DFT results

With r²SCAN-D4//ωB97X-D3(BJ), we obtain for gaseous Ni(OH)(iPr-amd) (name: (N,N'-diisopropylacetamidinato)(hydroxo)nickel) (remark: not checked against measurements; the double hybrid and the other functionals disagree) a vertical EA of 0.59 eV.
Calculations on gaseous Rh(NMe2)2 (name: bis(dimethylamido)rhodium) with B2GP-PLYP-D3(BJ)//ωB97X-D3(BJ) (remark: not checked against measurements; this method's vertical and adiabatic electronic energies are in an impossible order, so at least one is poor) yield a vertical EA of 1.05 eV.
Calculations on gaseous Mn(EtCp)(OH) (name: (ethylcyclopentadienyl)(hydroxo)manganese) with B2GP-PLYP-D3(BJ)//ωB97X-D3(BJ) (remark: not checked against measurements; spin-contaminated; an electronic state is unsure) yield a vertical EA of -0.11 eV.
With B2GP-PLYP-D3(BJ)//ωB97X-D3(BJ), we obtain for gaseous Cr(CO)4(N2) (name: tetracarbonyl(dinitrogen)chromium) (remark: not checked against measurements; this method's vertical and adiabatic electronic energies are in an impossible order, so at least one is poor) a vertical EA of 1.91 eV.